Calculations on Hf₂Ti₂C₃H (C2/m) with DFT (r2SCAN) yield a theoretical electronic band gap of 0.0 eV.
With DFT (r2SCAN), we obtain for SrCoGe₂ (Cmcm) a ΔHf of -0.4 eV per atom.
Calculations on Cs₂Ba₂TiNb₂O₁₀ (Cmcm) with DFT (r2SCAN) yield a volume per atom of 16 Å3/atom.
With DFT (r2SCAN), we obtain for the La₂WO₆ (116) surface (I4₁/acd) a surface formation energy of 0.6 J m⁻².